LDA gives a sheet of InCl an ionization potential (IP) of 5.5 eV.

PBE gives a sheet of SnSb<sub>2</sub>Te<sub>4</sub> an ionization potential (IP) of 4.2 eV.

PBEsol gives a sheet of GeSn3O4 an ionization potential (IP) of 5.3 eV.

PBE+D2 gives a sheet of InS (+1.6% in-plane uniaxial strain perpendicular to the shortest lattice vector, other dimensions fixed) an ionization potential (IP) of 6.3 eV.

PBEsol gives a sheet of Al<sub>2</sub>BN<sub>3</sub> (in-plane ε<sub>xx</sub> = ε<sub>yy</sub> = +1%) an ionization potential (IP) of 5.4 eV.

PBE gives a sheet of InSbSe<sub>3</sub> (constrained to the BiSbSe<sub>3</sub> lattice) (remark: doubtful) an ionization potential (IP) of 5.9 eV.

PBEsol predicts that a sheet of CdTeMoO<sub>6</sub> (uniaxial strain ε<sub>yy</sub> = +1.5%, y in-plane and ⊥ shortest lattice vector) has an ionization potential (IP) of 8.0 eV.

PW91 predicts that a sheet of ZnMgPI (uniaxial strain ε<sub>yy</sub> = +2%, y in-plane and ⊥ shortest lattice vector) (remark: doubtful) has an ionization potential (IP) of 3.1 eV.

TPSS gives a sheet of CoIrCl6 an ionization potential (IP) of 6.5 eV.

HSEsol predicts that a sheet of Ti<sub>2</sub>HfSe<sub>6</sub> (remark: doubtful: the step to a band edge, which was taken from another method's bands, may not hold here) has an ionization potential (IP) of 5.4 eV.

r2SCAN gives a sheet of InTe an ionization potential (IP) of 5.7 eV.

optB88-vdW predicts that a sheet of GeBiSbSe<sub>4</sub> (remark: doubtful) has an ionization potential (IP) of 6.0 eV.

revPBE predicts that a sheet of ZrTe<sub>2</sub>O<sub>8</sub> has an ionization potential (IP) of 8.9 eV.

PBE predicts that a sheet of InGaS2 (remark: doubtful) has an ionization potential (IP) of 6.1 eV.

PBE predicts that a sheet of Sn<sub>3</sub>HfS<sub>8</sub> (in-plane ε<sub>xx</sub> = ε<sub>yy</sub> = +2%) has an ionization potential (IP) of 6.9 eV.

HSE06@PBE predicts that a sheet of ZrSSe has an ionization potential (IP) of 6.2 eV.

r2SCAN predicts that a sheet of SnSe<sub>2</sub> has an ionization potential (IP) of 6.3 eV.

PBE predicts that a sheet of ordered In<sub>0.75</sub>Ga<sub>0.25</sub>Te (in-plane ε<sub>xx</sub> = ε<sub>yy</sub> = +3%) has an ionization potential (IP) of 5.3 eV.

MS2 predicts that a sheet of Mo2S3Se (remark: doubtful) has an ionization potential (IP) of 5.7 eV.

r2SCAN+rVV10 predicts that a sheet of AgBP<sub>2</sub>S<sub>6</sub> (in-plane ε<sub>xx</sub> = ε<sub>yy</sub> = +1.5%) has an ionization potential (IP) of 6.0 eV.

PBEsol gives a sheet of ordered W<sub>0.5</sub>Mo<sub>0.5</sub>Te<sub>2</sub> an ionization potential (IP) of 4.8 eV.

PBEsol gives a sheet of NbLiCl<sub>6</sub> an ionization potential (IP) of 7.5 eV.

HSE06 gives a sheet of H<sub>2</sub>ZnO<sub>2</sub> an ionization potential (IP) of 5.0 eV.

r2SCAN gives a sheet of WSeTe (+2.4% biaxial strain in its plane) an ionization potential (IP) of 5.1 eV.